Crystal; Space group; Theory; E_form [eV atom⁻¹]; observed
platinum selenide Pt5Se4; #14; BEEF-vdW, with its ensemble's spread; -0.27; formation enthalpy -58 kcal/mol (298 K)
lead bismuth vanadium oxide Pb3BiV3O12; #9; r2SCAN, corrected for spin-orbit coupling; -2.02; -